| formula | space group | case | theory | remark | result | experiment |
|---|---|---|---|---|---|---|
| Mn₃Ga₂Al | Cmmm, orthorhombic | +4.5% shear strain between [010] and [001] | HSE06 | - | electronic density of states near the Fermi level (within about 0.2 eV) 0.349 states/eV per atom; spin polarization near the Fermi level -19.56 %; maximum local spin moment 4.266 Bohr magnetons | - |
| AgCu₂ | Immm, orthorhombic | - | r²SCAN | doubtful: it relaxed to a cell whose proportions differ from the given one's by over 8% | electronic density of states near the Fermi level (within about 0.2 eV) 0.269 states/eV per atom; average electron speed at the Fermi level 10.97 10⁵ m/s; ħω_p (directional average) 8.752 eV; direction-averaged resistivity scaling figure of merit (ρ0λ) 7.744 10⁻¹⁶ Ω m² | - |
| BaLa2YRu | P4/mmm | - | TM | - | electronic density of states near the Fermi level (within about 0.2 eV) 1.225 states/eV per atom | - |
| CsDyS₂ | P6₃/mmc, hexagonal | - | PBEsol | - | electronic density of states near the Fermi level (within about 0.2 eV) 1.490 states/eV per atom; spin polarization near the Fermi level -100 %; maximum local spin moment 4.820 Bohr magnetons | - |
| MgScPt | Cmcm, orthorhombic | - | r²SCAN+SOC | - | electronic density of states near the Fermi level (within about 0.2 eV) 0.580 states/eV per atom | - |
| ZrIrCu | Cmcm, orthorhombic | - | HSEsol+SOC | - | electronic density of states near the Fermi level (within about 0.2 eV) 0.449 states/eV per atom | - |
| Ti₂CoAl₃ | R3̄m, rhombohedral | at 4 GPa | MS-PBEl | - | electronic density of states near the Fermi level (within about 0.2 eV) 0.850 states/eV per atom | - |
| Sc2Ir3Zn | P-3m1 | - | PBEsol | - | electronic density of states near the Fermi level (within about 0.2 eV) 0.318 states/eV per atom; Voigt–Reuss–Hill shear modulus 78.38 GPa; Young's modulus (Voigt–Reuss–Hill average) 207.3 GPa; elastic stiffness constant C11 314.5 GPa; elastic stiffness constant C12 141.8 GPa; elastic stiffness constant C13 128.0 GPa | - |
| Si₃C | Imm2, orthorhombic | on the lattice of Ge3C | r²SCAN+SOC | - | electronic density of states near the Fermi level (within about 0.2 eV) 0.071 states/eV per atom | - |
| PtSiP₂ | P4̄m2, tetragonal | - | HISS | - | electronic density of states near the Fermi level (within about 0.2 eV) 0.201 states/eV per atom; average electron speed at the Fermi level 7.723 10⁵ m/s | - |
| Zr4Pt2CN | P-3m1 | - | OFR2 | - | electronic density of states near the Fermi level (within about 0.2 eV) 0.696 states/eV per atom | - |
| Heusler MnCo₂Si | - | +3% biaxial strain in the (110) plane | PBEsol | - | electronic density of states near the Fermi level (within about 0.2 eV) 0.318 states/eV per atom; average electron speed at the Fermi level 4.943 10⁵ m/s; spin polarization near the Fermi level 98.09 %; maximum local spin moment 2.955 Bohr magnetons; total energy per atom referenced to zero strain 25.49 meV per atom; average in-plane normal stress (+ tensile, − compressive) 11.85 GPa | unstrained MnCo2Si (Heusler, Fm-3m): ordered moment = 3.57 μB (for Mn) |
| CoSiN₂ | P6₃/mmc, hexagonal | on the lattice of CoCN2 | LDA | - | electronic density of states near the Fermi level (within about 0.2 eV) 0.733 states/eV per atom | - |
| MgIn3 | Pm-3m | - | HSE06 | - | electronic density of states near the Fermi level (within about 0.2 eV) 0.333 states/eV per atom | - |
| Ti₂AlRh | P4/mmm, tetragonal | - | r²SCAN | - | electronic density of states near the Fermi level (within about 0.2 eV) 1.023 states/eV per atom; average electron speed at the Fermi level 3.350 10⁵ m/s | - |
| AlHf₂Ti | P4/mmm, tetragonal | on the lattice of HgHf2Ti | TASK | - | electronic density of states near the Fermi level (within about 0.2 eV) 0.961 states/eV per atom; average electron speed at the Fermi level 3.402 10⁵ m/s | - |
| YPd₅Sn | P4/mmm, tetragonal | - | r²SCAN+rVV10 | - | electronic density of states near the Fermi level (within about 0.2 eV) 0.172 states/eV per atom | - |
| Ba₄SiP | P4/mmm, tetragonal | - | r²SCAN | - | electronic density of states near the Fermi level (within about 0.2 eV) 0.637 states/eV per atom; ħω_p (directional average) 2.004 eV; intraband plasma frequency ωp (E ∥ ab) 2.033 eV; ωp ∥ c 1.944 eV; direction-averaged resistivity scaling figure of merit (ρ0λ) 37.09 10⁻¹⁶ Ω m²; in-plane ρλ product 35.74 10⁻¹⁶ Ω m² | - |
| MgCdInBi | Pmmm, orthorhombic | -0.8% uniaxial strain along [001] | vdW-DF-C09 | - | electronic density of states near the Fermi level (within about 0.2 eV) 0.414 states/eV per atom; average electron speed at the Fermi level 9.384 10⁵ m/s | - |
| HfZrCTe | P6̄m2, hexagonal | - | HSE06 | - | electronic density of states near the Fermi level (within about 0.2 eV) 0.196 states/eV per atom | - |
| HfZrCu2 | P4mm | - | r²SCAN | - | electronic density of states near the Fermi level (within about 0.2 eV) 0.549 states/eV per atom; average electron speed at the Fermi level 4.938 10⁵ m/s | - |
| Al₄ZnGa | P4/mmm, tetragonal | on the lattice of Mg4ZnGa | TM | - | electronic density of states near the Fermi level (within about 0.2 eV) 0.463 states/eV per atom | - |
| TaRuPtCu | Pmmm | - | HISS | - | electronic density of states near the Fermi level (within about 0.2 eV) 0.119 states/eV per atom | - |
| Mo4MgGeC2 | P-6m2 | - | HSE06 | - | electronic density of states near the Fermi level (within about 0.2 eV) 0.405 states/eV per atom | - |